At the transition-state theory on rev-vdW-DF2//r2SCAN+rVV10 (no better than guessing on published processes) level, the initial uptake of MoOCl4 after the inhibitor 3-hexyne (100 Pa; a full layer wherever it stays) on bare molybdenum(110) versus amorphous SiO2, OH coverage 4.1 nm⁻² (precursor partial pressure 10 Pa) (remark: this method missed its lab check on sticking probabilities; first steps on ideal surfaces, not a film's selectivity; one patch of a glass that a learned potential made; the limits are for a further step that takes 1 s or no time; the slab has a lower form; this approach missed its lab check on selectivity; uptake on Mo(110) is rough) shows a lower limit of log10 of the uptake rate on Mo(110) over that on SiO2 (250 °C) of 0.8, a lower limit of log10 of the uptake rate on Mo(110) over that on SiO2 (400 °C) of -2.2, a lower limit of log10 of the uptake rate on Mo(110) over that on SiO2 (550 °C) of -4.1, a upper limit of log10 of the uptake rate on Mo(110) over that on SiO2 (250 °C) of 2.3, a upper limit of log10 of the uptake rate on Mo(110) over that on SiO2 (400 °C) of 2.9 and a upper limit of log10 of the uptake rate on Mo(110) over that on SiO2 (550 °C) of 3.2.